Calculated properties

| Crystal | Symmetry | Case | Theory | Remark | Result |
|---|---|---|---|---|---|
| ordered In0.75Ga0.25As | Cm | Pb-for-Ga substitution (PbGa) (site 1 of 2), on 1 of 6 sublattice sites | HSE06 | doubtful: it includes the strain energy of another functional's geometry | ΔE_sub 1.26 eV |
| Ag2SiS3(100) | Cmc21 | film thickness 11.4 Å | LAK | - | computed lowest direct band-gap energy E_dir 2.581 eV |
| SiSn | Fmmm | (001) surface, 21.9 Å film, hydrogen-capped | rev-vdW-DF2 | - | computed band-gap energy 0.00 eV |
| ordered In0.5Ga0.5S0.25Se0.75 | P1 | neutral Ga vacancy (VGa) (site 3 of 4), 32-atom supercell, elemental reference states | HSE06+D3(BJ) | doubtful: it includes the strain energy of another functional's geometry | defect formation energy 2.93 eV |